Calculated properties

According to PBE+rVV10L, C40 niobium digermanide has a density of states within about 0.4 eV of the Fermi level of 0.369 states/eV per atom.
According to r²SCAN, a (111) film of indium metal (about 10 Å thick, with Pb for the outermost In) has a calculated band gap of 0.00 eV.